Zr4CN3 in Pm-3m, no. 221, spin-orbit: if heavy; phonons alone in r2SCAN, at 300 K; phonon-limited electrical resistivity at room temperature 15.78 μΩ-cm; r2SCAN electron mean free path at room temperature, including any spin-orbit correction 6.0 nm
Sc2ZrN3 in P-3m1, no. 164, spin-orbit: if heavy; phonons alone in r2SCAN, at 300 K; phonon-limited electrical resistivity at room temperature 18.08 μΩ-cm; r2SCAN electron mean free path at room temperature, including any spin-orbit correction 9.7 nm
ScMgB4 in Pmmm, spin-orbit: if heavy; phonons alone in r2SCAN, at 300 K; phonon-limited electrical resistivity at room temperature 9.95 μΩ-cm; r2SCAN electron mean free path at room temperature, including any spin-orbit correction 17.5 nm
YMnCo4 in P63mc, no. 186; phonons alone in PBEsol, with the spins held in order, at 300 K; phonon-limited electrical resistivity at room temperature 56.76 μΩ-cm; electronic mean free path ℓ (300 K, phonon scattering only) 4.2 nm
Ni2BeAl in Fm-3m, no. 225, spin-orbit: if heavy; phonons alone in r2SCAN, at 300 K; phonon-limited electrical resistivity at room temperature 6.32 μΩ-cm; r2SCAN electron mean free path at room temperature, including any spin-orbit correction 13.9 nm
Ta3B2 in Cmmm, no. 65, spin-orbit: if heavy; the Boltzmann equation for a metal (on r2SCAN's electron-phonon coupling, with PBEsol's spin-orbit correction); phonon-limited electrical resistivity at room temperature 11.49 μΩ-cm; lowest principal value of ρe-ph at room temperature from r2SCAN with any correction for spin-orbit interaction 8.15 μΩ-cm; ratio of worst-direction to best-direction resistivity in r2SCAN, after any SOC correction 2.25; r2SCAN electron mean free path at room temperature, including any spin-orbit correction 14.9 nm; Drude momentum relaxation time of electrons at room temperature in r2SCAN, with any spin-orbit coupling correction included 20.7 fs; r2SCAN square-wire resistivity ρ (w = 8 nm, T = 300 K, any SOC correction included) 23.3 μΩ-cm
LiSrAl2 in Cmcm, no. 63, spin-orbit: if heavy; phonons alone in r2SCAN, at 300 K; phonon-limited electrical resistivity at room temperature 31.52 μΩ-cm; r2SCAN electron mean free path at room temperature, including any spin-orbit correction 8.0 nm
TaNbN2 in P-6m2, no. 187, spin-orbit: if heavy; the Boltzmann equation for a metal (on r2SCAN's electron-phonon coupling, with PBEsol's spin-orbit correction); phonon-limited electrical resistivity at room temperature 46.59 μΩ-cm; lowest principal value of ρe-ph at room temperature from r2SCAN with any correction for spin-orbit interaction 32.56 μΩ-cm; ratio of worst-direction to best-direction resistivity in r2SCAN, after any SOC correction 10.39; r2SCAN electron mean free path at room temperature, including any spin-orbit correction 23.1 nm; Drude momentum relaxation time of electrons at room temperature in r2SCAN, with any spin-orbit coupling correction included 38.2 fs; r2SCAN square-wire resistivity ρ (w = 8 nm, T = 300 K, any SOC correction included) 71.3 μΩ-cm
Sc2TiB4N in R-3m, no. 166, spin-orbit: if heavy; phonons alone in r2SCAN, at 300 K; phonon-limited electrical resistivity at room temperature 14.45 μΩ-cm; r2SCAN electron mean free path at room temperature, including any spin-orbit correction 12.7 nm
MoOs3Si4 in R3, no. 146, spin-orbit: if heavy; the Boltzmann equation for a metal (on r2SCAN's electron-phonon coupling, with PBEsol's spin-orbit correction); phonon-limited electrical resistivity at room temperature 113.65 μΩ-cm; lowest principal value of ρe-ph at room temperature from r2SCAN with any correction for spin-orbit interaction 113.28 μΩ-cm; ratio of worst-direction to best-direction resistivity in r2SCAN, after any SOC correction 1.01; electron mean free path at room temperature 1.9 nm; Drude momentum relaxation time of electrons at room temperature in r2SCAN, with any spin-orbit coupling correction included 6.5 fs; r2SCAN square-wire resistivity ρ (w = 8 nm, T = 300 K, any SOC correction included) 136.0 μΩ-cm
V2MnFe5 in P4/mmm, no. 123; phonons alone in PBEsol, with the spins held in order, at 300 K (remark: relaxed again to a volume 9% smaller than its try's); phonon-limited electrical resistivity at room temperature 24.68 μΩ-cm; electronic mean free path ℓ (300 K, phonon scattering only) 5.5 nm
ScZrN2 in R-3m, spin-orbit: if heavy; phonons alone in r2SCAN, at 300 K; phonon-limited electrical resistivity at room temperature 13.28 μΩ-cm; r2SCAN electron mean free path at room temperature, including any spin-orbit correction 8.1 nm